Calculated properties

## tetragonal SrZnIn3 (space group I4mm)
r2SCAN+D3(BJ)+SOC results
density of electronic states g(E) within roughly 0.2 eV on either side of the Fermi level: 0.227 states/eV per atom

## monoclinic Sr2Zn2As3 (space group C2/m), under biaxial strain of -1.2% in the (001) plane
hybrid DFT (HSE06) results
calculated electronic band gap: 0.7 eV

## Ni9GeSb2 (space group P4/mmm), -1% uniaxial strain along [001]
DFT (r2SCAN) results
⟨ε⊥⟩: 0.356 %

## monoclinic ordered CaSi0.25Ge0.75 (space group Cm)
r2SCAN+D3(BJ)+SOC results
density of electronic states g(E) within roughly 0.2 eV on either side of the Fermi level: 0.378 states/eV per atom